{"compound": "MgSnO2", "space_group": "P4mm", "method": "r²SCAN+D3(BJ)", "density [g/cc]": 4.204, "mean nearest-neighbour (NN) spacing [angstrom]": 2.036}